DFT results

GGA-PBEsol gives Ta4V5WC5 [P3m1] a mean density of states in a window of roughly ±0.4 eV centred on EF of 0.466 states/eV per atom, a Hill-averaged shear modulus GH of 139.2 GPa, a modulus of elasticity (Hill average) of 353.0 GPa, a C11 of 492.7 GPa, a C12 of 142.3 GPa and a C13 of 129.4 GPa. HSE gives MoCu3Se4 [P-43m, No. 215] a mean density of states in a window of roughly ±0.4 eV centred on EF of 0.586 states/eV per atom. r2SCAN+SOC predicts that Ag on the Mg site in MgScCu4 [F-43m, No. 216] (25% Ag) has a mean density of states in a window of roughly ±0.4 eV centred on EF of 0.494 states/eV per atom. optB88-vdW predicts that Ni on the Fe site in W2FeB2 [P4/mbm, No. 127] (1 in 6) has a mean density of states in a window of roughly ±0.4 eV centred on EF of 0.516 states/eV per atom, a spin polarization near the Fermi level of -27.33 %, a total spin moment per cell of 8.227 μB and a maximum site-projected spin moment of 1.561 μB. GGA-PBEsol gives a neutral Y vacancy (6-fold site) in Y3Se2 [R-3m] (35-atom cell) a mean density of states in a window of roughly ±0.4 eV centred on EF of 0.838 states/eV per atom. r²SCAN gives Zr4GaN3 [P63/mmc, No. 194] a mean density of states in a window of roughly ±0.4 eV centred on EF of 0.260 states/eV per atom. GGA-PBEsol gives a neutral Mg vacancy defect in MgSc2Au4Al [R-3m, No. 166] (32-atom cell) a mean density of states in a window of roughly ±0.4 eV centred on EF of 0.457 states/eV per atom. TM predicts that a neutral Sb-on-P antisite defect in Ti4N2PSb [P-6m2, No. 187] (32-atom cell) has a mean density of states in a window of roughly ±0.4 eV centred on EF of 0.502 states/eV per atom. GGA-PBEsol predicts that Pb on the Ag site in Ag2IrF6 [P-31m, No. 162] (16.7% Pb) has a mean density of states in a window of roughly ±0.4 eV centred on EF of 0.651 states/eV per atom, a spin polarization near the Fermi level of -33.36 %, a total spin moment per cell of 1.998 μB and a maximum site-projected spin moment of 0.362 μB. GGA-PBEsol predicts that P on the B site (6-fold site) in FeB4 [Pnnm, No. 58] (6.25% P) has a mean density of states in a window of roughly ±0.4 eV centred on EF of 0.432 states/eV per atom. r²SCAN gives Sn on the As site (next to 2 Hf and 4 La) in La4HfAs5 [I4, No. 79] (1 in 15) a mean density of states in a window of roughly ±0.4 eV centred on EF of 0.202 states/eV per atom. WC predicts that Zn on the Ni site in Sc3Ru2Ni [P4/mmm, No. 123] (1 in 4) has a mean density of states in a window of roughly ±0.4 eV centred on EF of 0.523 states/eV per atom. r²SCAN predicts that WGe2 [I4/mmm, No. 139] has a mean density of states in a window of roughly ±0.4 eV centred on EF of 0.224 states/eV per atom. vdW-DF-cx gives a neutral Al vacancy defect (next to 3 Cu and 3 Pt) in Pt2NiCuAl6 [P3m1, No. 156] (30-atom cell) a mean density of states in a window of roughly ±0.4 eV centred on EF of 0.247 states/eV per atom. HSE gives Fe4Al3B2 [P4/mmm] a mean density of states in a window of roughly ±0.4 eV centred on EF of 0.169 states/eV per atom. HSE predicts that In on the Zn site (site 1 of 3) in YbZn11 [I41/amd, No. 141] (1 in 22) has a mean density of states in a window of roughly ±0.4 eV centred on EF of 0.185 states/eV per atom. r²SCAN predicts that MgCo2P2 [I4/mmm, No. 139] has a mean density of states in a window of roughly ±0.4 eV centred on EF of 0.527 states/eV per atom. GGA-PBEsol gives Hf substituting for Er in ErMn2Si2 [I4/mmm] (1 in 5) a mean density of states in a window of roughly ±0.4 eV centred on EF of 1.298 states/eV per atom, a spin polarization near the Fermi level of -56.26 %, a total spin moment per cell of 27.97 μB and a maximum site-projected spin moment of 2.596 μB. v2-sregTM gives Au substituting for Pd in Hf2PdSb3 [P-4m2] (1 in 4) a mean density of states in a window of roughly ±0.4 eV centred on EF of 0.509 states/eV per atom. HSE predicts that Zr3Cr8Al [P3m1, No. 156] has a mean density of states in a window of roughly ±0.4 eV centred on EF of 0.691 states/eV per atom. HSE gives a neutral La interstitial in La8Ge5Sb [I-4, No. 82] (28-atom cell) a mean density of states in a window of roughly ±0.4 eV centred on EF of 0.550 states/eV per atom. r2SCAN+D3(BJ) predicts that a neutral Mo vacancy (next to 5 Se and 1 Te) in Ta2Mo2Se7Te [Pm] (24-atom cell) has a mean density of states in a window of roughly ±0.4 eV centred on EF of 0.422 states/eV per atom. DFT-LDA predicts that Sc2Rh4ZnIn [C2/m, No. 12] has a mean density of states in a window of roughly ±0.4 eV centred on EF of 0.371 states/eV per atom. r²SCAN gives a neutral Mn vacancy defect in BaCaMn2O5 [P4/mmm, No. 123] (36-atom cell) (remark: not the ground state) a mean density of states in a window of roughly ±0.4 eV centred on EF of 0.129 states/eV per atom, a spin polarization near the Fermi level of 99.92 %, a total spin moment per cell of 25 μB and a maximum site-projected spin moment of 3.513 μB. r2SCAN+rVV10 predicts that Ta2Mn3Ge [P63/mmc] has a mean density of states in a window of roughly ±0.4 eV centred on EF of 0.755 states/eV per atom, a spin polarization near the Fermi level of 20.56 % and a maximum site-projected spin moment of 1.761 μB. r²SCAN predicts that Ge on the Nb site in D022 NbPd3 (1 in 9) has a mean density of states in a window of roughly ±0.4 eV centred on EF of 0.465 states/eV per atom. GGA-PBEsol gives Ge on the Al site in Hf2RhAl3 [R-3m, No. 166] (16.7% Ge) a mean density of states in a window of roughly ±0.4 eV centred on EF of 0.745 states/eV per atom. GGA-PBEsol gives Ti2Cr2N3 [Fmmm, No. 69] a mean density of states in a window of roughly ±0.4 eV centred on EF of 0.643 states/eV per atom. GGA-PBEsol predicts that Cr on the Ta site in TaAu4 [C2/m, No. 12] (1 in 6) has a mean density of states in a window of roughly ±0.4 eV centred on EF of 0.581 states/eV per atom, a spin polarization near the Fermi level of 6.94 %, a total spin moment per cell of 4.415 μB and a maximum site-projected spin moment of 3.755 μB. HISS gives a neutral Mg vacancy defect in BaMg2AuZn [I4mm, No. 107] (25-atom cell) a mean density of states in a window of roughly ±0.4 eV centred on EF of 0.545 states/eV per atom. BEEF-vdW gives a neutral Ir vacancy defect in Y2Ir3Ga [P63/mmc, No. 194] (36-atom cell) a mean density of states in a window of roughly ±0.4 eV centred on EF of 0.598 states/eV per atom. SG4 predicts that a neutral In-on-Sr antisite defect in Sr2Mg5In3 [P-4m2, No. 115] (30-atom cell) has a mean density of states in a window of roughly ±0.4 eV centred on EF of 0.470 states/eV per atom.